DFT results

r²SCAN predicts that CaLaPd (No. 63) has a lowest zone-centre optic mode frequency (negative when imaginary) of 43.61 cm-1.

GGA-PBEsol gives Nb₁₀CoRh (No. 12) ((100) biaxial strain, ε = -1.5%) a lowest zone-centre optic mode frequency (negative when imaginary) of 38.27 cm-1.

r²SCAN gives Li₂CuAsS₄ (No. 121) a lowest zone-centre optic mode frequency (negative when imaginary) of 95.19 cm-1.

PET-OMat-S+D3(BJ) (machine-learned potential) predicts that HfSnPtSe6 (R3) (-1.2% biaxial strain in the (0001) plane) has a lowest zone-centre optic mode frequency (negative when imaginary) of 24.80 cm-1.

MACE-MPA-0 (machine-learned potential) gives La₂CdSi (No. 47) (remark: doubtful: it relaxed to a cell whose proportions differ from the given one's by over 8%) a lowest zone-centre optic mode frequency (negative when imaginary) of 57.76 cm-1.

MACE-MPA-0 (machine-learned potential) predicts that Ba₃Ti₂S₆ (No. 139) ((001) biaxial strain, ε = -0.5%) has a lowest zone-centre optic mode frequency (negative when imaginary) of 43.51 cm-1.

SevenNet-0+D3(BJ) (machine-learned potential) predicts that GaIn₃As₃Sb (No. 156) has a lowest zone-centre optic mode frequency (negative when imaginary) of 26.55 cm-1.

HSE predicts that Pd₂CuSn (No. 139) ((010) biaxial strain, ε = -4.5%) has a lowest zone-centre optic mode frequency (negative when imaginary) of 100.7 cm-1.

LDA gives VPb₂Br₆ (No. 12) a lowest zone-centre optic mode frequency (negative when imaginary) of 38.63 cm-1.

r²SCAN gives LiMg₂GaS₄ (No. 121) a lowest zone-centre optic mode frequency (negative when imaginary) of 125.8 cm-1, an ε_∞ (isotropic average) of 4.088, a directionally averaged long-wavelength refractive index of 2.022 and an extraordinary minus ordinary refractive index of 0.029.

r²SCAN gives CdIr₂Sn₂ (No. 164) (ε_biax = +3% in the (0001) plane, all other strains zero) a lowest zone-centre optic mode frequency (negative when imaginary) of 58.61 cm-1.

r²SCAN gives RbMgSbBr6 (P312) a lowest zone-centre optic mode frequency (negative when imaginary) of 26.86 cm-1, an ε_∞ (isotropic average) of 3.302, a directionally averaged long-wavelength refractive index of 1.817 and an extraordinary minus ordinary refractive index of -0.198.

r²SCAN predicts that CuAgGa2S2Se2 (P1) has a lowest zone-centre optic mode frequency (negative when imaginary) of 48.07 cm-1.

r²SCAN gives Mg₂ZnSSe₂ (No. 156) a lowest zone-centre optic mode frequency (negative when imaginary) of 32.44 cm-1.

r²SCAN gives NiAs-type TiS (+1.5% shear, axes [112̄0] and [11̄00]) a lowest zone-centre optic mode frequency (negative when imaginary) of 242.4 cm-1.

r²SCAN predicts that ordered CdS₀.₇₅Se₀.₂₅ (No. 139) (+2% strain applied along the [100] axis) has a lowest zone-centre optic mode frequency (negative when imaginary) of 38.94 cm-1.